DFT results

formula & space group & system & theory & remark & ΔE_f [eV atom⁻¹] & observed \\
\hline
ScSbSTe2 & - & sheet & PBE & - & -0.82 & - \\
germanium(II) telluride & #216 & - & PET-OMAD-S (machine-learned potential) & - & 0.24 & GeTe (R3m): formation enthalpy -33.4 kJ/mol (298 K) \\
Sr₂ZrRuO₆ & #123 & - & r²SCAN & doubtful: it includes the strain energy of another functional's geometry & -2.79 & - \\
Al₂Ni & #164 & - & r²SCAN & doubtful: it includes the strain energy of another functional's geometry & -0.30 & - \\
Sr₂TiPbO₆ & #123 & - & SevenNet-0 (machine-learned potential) & - & -2.38 & - \\
PbTiBr₆ & #149 & - & rev-vdW-DF2 & - & -1.32 & - \\
CaZn₂PSb & #47 & - & PBE+D3(BJ) & doubtful: it includes the strain energy of another functional's geometry & -0.39 & - \\
fluorite-type strontium dichloride & - & starting space group Pbcn & SevenNet-l3i5 (machine-learned potential) & - & -2.53 & formation enthalpy -828.9 kJ/mol (cubic, 298 K) \\
Pb₂AlTaO₆ & #123 & - & PBEsol & doubtful: it includes the strain energy of another functional's geometry & -2.24 & - \\
Cd₃Hg₃SeTe₅ & #8 & - & PBEsol & - & -0.26 & - \\
dimagnesium silicate & #186 & - & RPBE & doubtful: it includes the strain energy of another functional's geometry & -2.17 & Mg2SiO4 (forsterite, Pnma): formation enthalpy -2174.4 kJ/mol (298 K, assessed for consistency with phase equilibria) \\
BeGeBi₂ & #160 & - & PBE & - & 0.27 & - \\
NdAu₂Sn₂ & #139 & - & MACE-MPA-0 (machine-learned potential) & - & -0.48 & - \\
α-caesium lead bromide & - & - & vdW-DF-cx & - & -1.65 & - \\
titanium disulphide & - & nanosheet & PET-OMat-S (machine-learned potential) & - & -1.30 & - \\
Mg2Mn2N & P4/mmm & - & PET-OMat-S (machine-learned potential) & - & 0.00 & - \\
In₅P₂As₂Sb & #160 & - & SevenNet-0 (machine-learned potential) & - & -0.18 & - \\
Sr₂Mn₂ZnSb₃ & #107 & - & SevenNet-0 (machine-learned potential) & - & -0.31 & - \\
In₆PAs₃Sb₂ & #156 & - & PBE & - & -0.02 & - \\
Ba₃PbSn₄O₁₂ & #25 & - & MACE-MPA-0 (machine-learned potential) & - & -2.13 & - \\
Ga2AlN2Sb & P3m1 & - & PBE & - & -0.54 & - \\
Sn₂Ge₃Si₇ & #8 & - & PBEsol & - & 0.10 & - \\
CuCo₂GaO₄ & #12 & - & LDA & - & -1.23 & - \\
TiV3O8 & P2/m & - & AM05 & doubtful: it includes the strain energy of another functional's geometry & -2.48 & - \\
CsCl-type CsBr & Pm-3m & - & SCAN & doubtful: it includes the strain energy of another functional's geometry & -2.11 & formation enthalpy -395 kJ/mol (298 K) \\
Pb₃C₂Ge & #44 & - & PBE & doubtful: it includes the strain energy of another functional's geometry & 1.10 & - \\
In5AlPSb5 & Cm & - & MACE-MPA-0 (machine-learned potential) & - & -0.13 & - \\
BiInP₂ & #8 & - & PET-OMat-S (machine-learned potential) & - & 0.18 & - \\
BeHg₃Zn₂Se₆ & #8 & - & PBEsol & - & -0.40 & - \\
W₂Sn₂SSe₇ & #156 & - & LDA & - & -0.28 & - \\
WNbVSi₆ & #3 & - & PBE & - & -0.44 & - \\
HfZr₃O₈ & #15 & - & PBEsol & - & -3.55 & - \\